DFT results

aminated monoclinic HfO2(001), with 3.8 bridging NH2 and 3.8 bridging OH per nm², recoil ejection of OH from the surface, 8.422 eV of recoil energy imparted along the outward normal to the entire OH moiety, attached via 2 O–Hf bonds with its O lying 1.69 Å beneath the topmost atom, 1.06 nm² simulation cell, 0 K, single run by r2SCAN molecular dynamics => force pulling the OH back (at 51.53 fs) 0.64 eV/Å, force pulling the OH back (at 63.35 fs) 0.46 eV/Å, force pulling the OH back (at 75.2 fs) 0.27 eV/Å